First-principles data

crystal, symmetry, method, result
La₂Rh₂AsPO₂, No. 99, r2SCAN, orbital-resolved DOS at E_F for La 5d (eV⁻¹ per La atom) 0.14; orbital-resolved DOS at E_F for La 4f (eV⁻¹ per La atom) 0.046; orbital-resolved DOS at E_F for Rh 4d (eV⁻¹ per Rh atom) 0.71; orbital-resolved DOS at E_F for As 4s (eV⁻¹ per As atom) 0.005; orbital-resolved DOS at E_F for As 4p (eV⁻¹ per As atom) 0.42; orbital-resolved DOS at E_F for P 3p (eV⁻¹ per P atom) 0.38
C₂₄H₁₆O₄, No. 5, r²SCAN+rVV10, computed bandgap energy 2.51 eV
Tl2VBr6, C2/m, HSE06, computed bandgap energy 1.38 eV
Co(NO3)2·2H2O, P21/c, r²SCAN+U+rVV10, modulus of elasticity in shear 17.6 GPa; modulus of elasticity 44.0 GPa; transverse contraction ratio 0.25; density ρ 2.60 g/cm^3; bulk modulus 27.6 GPa; universal anisotropic index 1.3